First-principles data

- rhombohedral intermetallic SrMg$_2$Au$_2$Pb$_2$ in R$\bar{3}$m, #166, lattice fixed to that of SrMg$_2$Au$_2$Sn$_2$: HSE06 calculated bandgap energy 0.0 eV